single H2O molecule on freestanding single-layer 1H-MoS2 with a one-ring pore removing three Mo and three S columns | RPBE-D3(0) on r²SCAN+rVV10 geometries (remark: r2SCAN+rVV10 missed its lab check on the few such cases measured; the empty sheet may be in a higher spin state; one such state, which may not be the lowest) | energy of the chemisorbed state relative to the free gas molecule: -1.52 eV
one N2 molecule on free-standing pristine graphene | HSE06-D3(BJ) on r²SCAN+rVV10 geometries (remark: r2SCAN+rVV10 missed its lab check on the few such cases measured; bonds of the sheet break open; one such state, which may not be the lowest) | energy of the chemisorbed state relative to the free gas molecule: 6.73 eV